Simulation summary

the reaction Rh(acac)3* + O* → Rh(CH3C(O)CHC(CH2)O)(acac)2* + OH* on Rh(211), acac: acetylacetonate
functional: RPBE//rev-vdW-DF2
transition-state energy relative to the separately adsorbed reactants: 2.37 eV

the gas-phase dissociation Hf(tBu)Cl3⁻ → HfCl3 + tBu⁻
functional: ωB97M-V//ωB97X-D3(BJ)
remark: not checked against measurements
dissociation energy D_0: 3.90 eV

a-Si$_{3}$N$_{4}$ surface bearing 4.3 NH$_{2}$ groups and 4.3 NH groups per nm², reaction N-H* + SiH3(NSi2H6) → N-SiH2(NSi2H6)* + H2, 1.16 nm² supercell, gas pressure 10 Pa
functional: transition-state theory on rev-vdW-DF2//r2SCAN+rVV10
remark: not checked against measurements; its edge-sharing tetrahedra may be unusually reactive; one patch of a glass that a learned potential made; the slab has a lower form; with estimated vibrations
log10(k$_{des}$/s⁻¹) of the gaseous product at 250 °C: 12.7

La-doped wurtzite GaN with La on 8.33% of cation sites, (0001) film, equibiaxial strain 0%, one SQS realization, cell contents Ga$_{44}$La$_{4}$N$_{48}$
functional: LDA
remark: not checked against measurements
static dielectric constant perpendicular to c at fixed strain: 11.38
static dielectric tensor component ε$_{33}$ at fixed strain: 12.72

a-InGaZnO$_{4}$ at a low density of 5.53 g/cm³, O atom (bonded to 1 In, 1 Ga and 2 Zn; to 1 In, 1 Ga and 1 Zn without the defect; 2.87 Å from the defect) at an O vacancy holding one H (charge -1; as H on metal; the missing O was bonded to 2 In, 1 Ga and 1 Zn; nearest metals Zn at 1.6 Å, In at 2.0 Å, In at 2.7 Å, Ga at 3.3 Å and Zn at 3.4 Å)
functional: r2SCAN
remark: such values missed their lab check; a learned potential made the glass; metals trap two of the electrons, and in HSE06 such forms are almost never as stable as charge +1; includes a lasting rearrangement of the glass
¹⁷O quadrupolar coupling constant C_Q: -3.38 MHz
electric field gradient asymmetry parameter: 0.66

Al in #225, step along [011] on the (100) surface, non-reconstructed (11 $\bar{1}$ 1) vicinal slab, 1 ML step height, 15.6 Å terrace width
functional: LDA on rescaled PBEsol geometries
remark: such dipoles came out smaller than the few measured ones
step dipole moment per repeat unit (positive when it reduces the work function): 0.066 D

antipolar orthorhombic Pbca Hf$_{0.5}$Zr$_{0.5}$O$_{2}$ with a titanium cation fraction of 6.25%, polar-phase (111) in-plane lattice, ε$_{∥}$ = +2%, this phase in its lowest-energy epitaxial orientation, single quasirandom Hf$_{15}$Zr$_{15}$Ti$_{2}$O$_{64}$ supercell
functional: HSE06 on r2SCAN+rVV10 geometries
remark: not checked against measurements
energy relative to the polar orthorhombic Pca2_1 film: 17.5 meV per formula unit

bulk HfF4 in C2/c, etch reaction HfF4(s) + 2 PMe3(g) → HfF4(PMe3)2(g)
functional: HSE06-D3(BJ)//r2SCAN+rVV10
remark: only r2SCAN+rVV10 has a lab check's verdict
energy change of the overall reaction per etched atom: 0.65 eV

H interstitial near the interfaces of a Hf$_{0.5}$Zr$_{0.5}$O$_{2}$/SiO$_{2}$/Si(001) gate stack, 4.8 Å into the amorphous Hf0.5Zr0.5O2 from interface 2, the first interface of SiO2 with Hf0.5Zr0.5O2, bonded to 1 O at charge +1, bonded to 1 Hf + 2 Zr at charge -1, Fermi level at the VBM of Si, against H2 molecules
functional: HISS
remark: one site in one model; the H stays a proton, with its electrons on the stack's own atoms; not checked against measurements
formation energy, charge state 0: 1.49 eV

CH$_{2}$C(OH)CHCO adsorbed on the Ni(111) surface
functional: optB88-vdW//rev-vdW-DF2
remark: the same calculation in rev-vdW-DF2 missed its lab check
adsorption energy, with more negative values meaning stronger binding: -2.32 eV
formation energy (gas-phase references: CH$_{4}$, H$_{2}$O, H$_{2}$): 4.58 eV

wurtzite AlN, Al antisite on the N site (AlN), charge +3, spin 1/2, about C1 symmetry, nucleus: Al with 3 N at 1.79 to 1.94 Å and 1 Al at 2.31 Å, 2.31 Å from the atom with the most spin
functional: HSE06
remark: this charge is never the stable one; the isotropic part lacks core polarization
isotropic ²⁷Al HFCC: 111 MHz
axial part b of the aluminum-27 hyperfine interaction (A∥ = A$_{iso}$ + 2b): 22.9 MHz

baddeleyite-type HfO$_{2}$, Hg-for-Hf substitution (HgHf), μ$_{tot}$(q = +1) = 1 μB, μ$_{tot}$(q = 0) = 0 μB
functional: HSE06
remark: the host also self-traps holes; such barriers missed their lab check, and real ones can be far lower
classical hole-capture energy barrier from the crossing of the configuration-coordinate curves, initial charge 0: 0.02 eV
E$_{b}$ (Marcus), hole capture, q = 0: 0.00 eV

amorphous Si$_{36}$F$_{8}$O$_{68}$ representing fluorosilicate glass (SiOF) with 7 at.% F, one HCl molecule, at one supercell's bottleneck, ringed by 8 Si and 8 O atoms and centred 2.35 Å from the nearest atom of the empty host, with a closest H–O contact of 1.61 Å
functional: r2SCAN+rVV10
remark: not checked against measurements; the glass is a bond-switching model
gas permeation barrier, taken as the maximum insertion energy along the easiest path through the glass with respect to the free gas: 0.42 eV
diffusion activation energy E$_{D}$ (maximum along the most favourable pathway through the glass, measured from the most stable site): 0.85 eV
ZPVE contribution to the permeation energy barrier: 0.06 eV

intermediate of the gas-phase oxidative addition Ru(dmbd)(CO)2 + CH4 → RuH(dmbd)(CH3)(CO)2, singlet, with both the old and the new bonds; dmbd: 2,3-dimethylbutadiene
functional: PBE0-D3(BJ)//ωB97X-D3(BJ)
remark: not checked against measurements
H(298 K) − ΣH(free reactants, 298 K): -25.1 kJ/mol

rutile SnO$_{2}$, Ta-for-Sn substitution (TaSn), q = +1, w/o free-carrier scattering, directional avg.
functional: PBEsol (partly with r2SCAN force constants) + T-matrix and Boltzmann transport
remark: the same calculation in r2SCAN missed its lab check on dopants that give free carriers; the defect's scattering is probably a little low
defect concentration n$_{d}$ that lowers κ$_{L}$ by 10% at 300 K: 3.7e+19 cm⁻³
defect concentration n$_{d}$ that lowers κ$_{L}$ by 50% at 300 K: 6.3e+20 cm⁻³

native cobalt oxide, modelled as wurtzite CoO(0001) with 5.7 bridging OH/nm², reaction Ru(dmbd)(CO)3 → C9H9O3Ru* + H* (by C-H scission; Ru(dmbd)(CO)3 = tricarbonyl(2,3-dimethylbutadiene)ruthenium), supercell area of 1.40 nm²
functional: r2SCAN+rVV10
H–O separation at the saddle point for the bond that forms: 1.25 Å
C–Co separation at the saddle point for the bond that forms: 2.26 Å
d$_{TS}$(C–H) of the bond cleaved in the reaction: 1.40 Å
lower limit of the transition-state imaginary frequency: 1168 1/cm

CH$_{2}$NCH* → CH$_{2}$NC* + H* on the Ni/Si-terminated NiSi(010) surface (lattice parameters b < a < c)
functional: RPBE//rev-vdW-DF2
remark: not checked against measurements
reaction energy for separately adsorbed reactants and products: 0.34 eV

C at the (10$\bar{1}$2)[1$\bar{2}$10] symmetric tilt boundary in hexagonal close-packed Ru, interstitially segregated, 2.92 solute atoms per square nanometre
functional: r2SCAN
shortest carbon-ruthenium distance: 1.99 Å
Bader charge on the carbon solute: -0.85 e
Δδ$_{n}$ (normal expansion, relative to clean GB): 0.14 Å

boron-assisted abstraction MoOCl$_{4}$* + B* → MoOCl$_{3}$* + BCl* on Mo(110) precovered with 23.2 B per nm², A = 1.12 nm²
functional: optB88-vdW//rev-vdW-DF2
remark: the same calculation in rev-vdW-DF2 missed its lab check on clean surfaces' barriers; the barrier may be too high, as the path starts above the reactants' lowest state; the clean surface was searched harder than the layer; DFT didn't follow the whole path; it binds differently on the clean surface
change in transition-state energy from the clean surface, with both energies relative to the gas: 3.44 eV

gaseous SiMe2(SMe), name: (methanethiolato)dimethylsilicon
functional: PBE0-D3(BJ)//ωB97X-D3(BJ)
remark: not checked against measurements
vertical IP: 7.12 eV
IP_ad: 6.07 eV
EA (vertical): 0.50 eV
adiabatic electron affinity (AEA): 1.16 eV
anion vertical electron detachment energy (VEDE): 1.86 eV

CCHCHC* dissociation into CHCHC* and C* on the Al-terminated γ-TiAl(110) surface
functional: RPBE//rev-vdW-DF2
remark: not checked against measurements
reaction energy for separately adsorbed reactants and products: 0.65 eV

F-covered Si(100) at 10.2 F atoms/nm², starting from the clean p(2×2) buckled-dimer surface, reaction HF(g) → F(surface) + 1/2 H2(g), cell area 1.18 nm²
functional: HSE06//r2SCAN+rVV10
remark: r2SCAN+rVV10 missed its lab check on metals; a rebuilt layer, which a real surface needn't reach
ΔE$_{r}$ averaged over coverage from 0 to this value: -1.63 eV

dissociation step *Ti(HCl)NCl₃ → *TiNCl₃ + *HCl on the (100) facet of TiN terminated by both N and Ti
functional: harmonic transition-state theory on RPBE//rev-vdW-DF2
remark: freeing the products takes more than this barrier; only an estimate, as no saddle converged; a reactant or product has no intact minimum
log10 k$_{f}$(200 °C) in s⁻¹: 12.5
log10 k$_{f}$(300 °C) in s⁻¹: 12.5
log10 k$_{f}$(400 °C) in s⁻¹: 12.5

the gas-phase reaction Ge(OtBu)4 → Ge(OtBu)3 + OtBu
functional: ωB97M-V//PBE0-D3(BJ)
remark: not checked against measurements
BDE at 298 K: 394.6 kJ/mol
reaction Gibbs free energy at 298 K and 1 bar: 328 kJ/mol
reaction Gibbs free energy at 500 K and 1 bar: 282 kJ/mol
reaction Gibbs free energy at 700 K and 1 bar: 235 kJ/mol

the gas-phase reaction Ti(C6H6)2 → Ti(C6H6) + C6H6
functional: a collision-limit estimate on r2SCAN-D4//PBE0-D3(BJ) with Lindemann falloff
remark: not checked against measurements; a ground state's spin is unsure; the products need a change of spin
log10 of an upper bound on the rate constant in s⁻¹ at 300 °C, in 100 Pa of N$_{2}$: -8.2

aqueous-phase C$_{10}$H$_{15}$N$_{2}$O$_{8}$⁻, singlet, protonated at amine N ×2 and carboxyl O; ligand, in any protonation state: ethylenediaminetetraacetate
functional: ωB97M-V/SMD//B3LYP-D4 with no outer waters
highest occupied orbital eigenvalue ε$_{H}$: -9.918 eV
LUMO energy level (E$_{LUMO}$, potentially a diffuse state): 0.870 eV
Gibbs energy of solvation in a continuum solvent: -510.2 kJ/mol
dipole moment (origin at the center of mass): 27.98 D

amorphous In-Zn oxide (In:Zn = 1:1), Zn atom (neighbours O at 1.92, 1.94, 2.06 and 2.24 Å; nearest metal Zn at 3.12 Å; 1.92 Å from the defect) at an O vacancy (charge +2; the missing O was bonded to 1 In and 3 Zn; nearest metals Zn at 1.9 Å, In at 2.1 Å, Zn at 2.2 Å, Zn at 3.1 Å and Zn at 3.2 Å)
functional: r2SCAN
remark: such values missed their lab check; a learned potential made the glass
C_Q(⁶⁷Zn): 51.0 MHz
electric field gradient asymmetry parameter: 0.47

the aqueous reaction SiH2(CH3)(SiH2OH) + H2O2 → SiH2(CH3)(OSiH2OH) + H2O, undissociated molecules at 1 mol/L in pure water, no explicit solvent
functional: PBE0-D3(BJ)/SMD//B3LYP-D4
remark: checked against only a few measurements
Δ$_{r}$G(25 °C): -522.7 kJ/mol

amorphous Al$_{2}$O$_{3}$ with 7.2×10¹⁴ OH/cm², reaction MoCl5 → MoCl4* + Cl* at a full inhibitor layer of acetic acid (bound by AcOH + OH* → C2H3O2* + H2O; 5.4 per nm²), 1.11 nm² supercell, gas pressure 10 Pa
functional: transition-state theory on rev-vdW-DF2//r2SCAN+rVV10
remark: not checked against measurements; from a constrained structure, not a true saddle; one patch of a glass that a learned potential made; the reference layer relaxed to a lower form; the slab has a lower form; with estimated vibrations
common logarithm of the forward reaction rate coefficient (per second, from the adsorbed state) at 400 °C: -16.3

B1 MgO with 4 substitutional Sr on the Mg sublattice per 16-formula-unit supercell, single quasirandom configuration, fully relaxed at zero pressure
functional: PBEsol
remark: not checked against measurements
energy relative to 0.75 rock-salt MgO + 0.25 rock-salt SrO: 368.4 meV per formula unit

amorphous Ga-Zn oxide (Ga:Zn = 1:1), Ga atom (bonded to 3 O; to 4 O without the defect; 1.84 Å from the defect) at an O vacancy (charge 0; the missing O was bonded to 2 Ga and 2 Zn; nearest metals Zn at 1.7 Å, Ga at 1.8 Å, Ga at 1.8 Å, Zn at 2.6 Å and Zn at 3.1 Å)
functional: LAK on r2SCAN geometries
remark: such values missed their lab check; a learned potential made the glass
C_Q(⁷¹Ga): 28.7 MHz

gas-phase reaction ZnI2 + NH3 → ZnI(NH2) + HI
functional: r2SCAN-D4//PBE0-D3(BJ)
remark: not checked against measurements
ΔrH(298 K): 127.7 kJ/mol